| Formula | Space group | Case | Method | Remark | Result |
|---|---|---|---|---|---|
| stannite InZn2CuS4 | - | - | GGA-PBEsol | - | density 4.539 g/cm³; mean distance to the nearest neighbour 2.317 Å; lattice constant a 5.422 Å; lattice constant c 10.88 Å; mean distance from the In site to its 4 nearest neighbours 2.468 Å |
| W3NbS8 | #187 | - | LDA (VWN) | - | density of states within about 0.4 eV of the Fermi level 0.188 states/eV per atom |
| ZnCuO2 | #51 | - | LDA | doubtful: it includes the strain energy of another functional's geometry | formation energy -0.82 eV/atom |
| H4InNF4 | I4/mcm | on the lattice of H4GaNF4 | PBE+D3(BJ) | - | computed band gap 4.22 eV |
| Ti2GaTlS6 | #25 | uniaxial strain ∥ [100]: -1.5% | PBE0 | - | computed band gap 1.92 eV |
| Ti2Nb3N5 | R-3m | - | r²SCAN | - | formation energy -1.46 eV/atom |
| ordered Cd0.6Hg0.4Te | #160 | (100) in-plane biaxial strain of -2% | MACE-MPA-0 (machine-learned potential) | - | volume 36.0 Å³/atom |
| Co4Li3O4F3 | #139 | (001) biaxial strain, ε_∥ = +2%, ε_⊥ = 0 | GGA-PBE | - | density of states within about 0.4 eV of the Fermi level 0.688 states/eV per atom; spin polarisation near the Fermi level -81.75 %; largest spin moment on one atom 2.602 μB; energy relative to the unstrained cell 4.952 meV/atom; mean in-plane stress, positive in tension 4.715 GPa |